Simulation summary

| crystal | space group | system | method | remark | result |
|---|---|---|---|---|---|
| Ti4MnSe8 | R-3m | Sn substitutional on Ti (Sn_Ti) (site 2 of 2), 1/16 substitution | PBEsol | doubtful | near-Fermi-level density of states (DOS, window half-width ≈ 0.4 eV) 0.496 states/eV per atom; spin polarisation near the Fermi level 1.26 %; net spin magnetisation per cell 16.9 μ_B |
| InBiS2 | R-3m | - | HSE06 | - | near-Fermi-level density of states (DOS, window half-width ≈ 0.4 eV) 0.128 states/eV per atom |
| Sc2CoSiGe | C2/m | - | LDA | - | near-Fermi-level density of states (DOS, window half-width ≈ 0.4 eV) 0.666 states/eV per atom |
| WPd7 | I4/mmm | - | TASK | - | near-Fermi-level density of states (DOS, window half-width ≈ 0.4 eV) 0.701 states/eV per atom |
| ordered Zr0.875Ti0.125N | P4/mmm | neutral vacant N site (Va_N) (site 3 of 4), cell size N_atoms = 32 | HISS | - | near-Fermi-level density of states (DOS, window half-width ≈ 0.4 eV) 0.311 states/eV per atom |
| IrIn2O6 | P42/mnm | - | r²SCAN+D3(BJ) | - | near-Fermi-level density of states (DOS, window half-width ≈ 0.4 eV) 0.355 states/eV per atom; spin polarisation near the Fermi level 35.87 %; highest spin moment of any atom 0.506 μ_B |
| Ni2AuIn2 | P4/mbm | Hg substitutional on In (Hg_In), 1/12 substitution | TM | - | near-Fermi-level density of states (DOS, window half-width ≈ 0.4 eV) 0.550 states/eV per atom |
| Hf2Ru6B | Fm-3m | - | PBEsol | - | near-Fermi-level density of states (DOS, window half-width ≈ 0.4 eV) 1.125 states/eV per atom |
| PaP2 (protactinium diphosphide) | P4/nmm | Sr substitutional on Pa (Sr_Pa), 1/8 substitution | r²SCAN+SOC | doubtful | near-Fermi-level density of states (DOS, window half-width ≈ 0.4 eV) 0.640 states/eV per atom |
| Sr2Mg4SnGe3 | P-4m2 | neutral vacant Mg site (Va_Mg) (site 3 of 3), cell size N_atoms = 30 | HSE06 | - | near-Fermi-level density of states (DOS, window half-width ≈ 0.4 eV) 0.264 states/eV per atom |
| Mg2HfPd9 | P4/mmm | neutral Pd vacancy (site 2 of 4), 48-atom cell | r²SCAN+SOC | - | near-Fermi-level density of states (DOS, window half-width ≈ 0.4 eV) 0.713 states/eV per atom |
| Ta6TiC7 | R-3m | - | MS-B86bl | - | near-Fermi-level density of states (DOS, window half-width ≈ 0.4 eV) 0.299 states/eV per atom |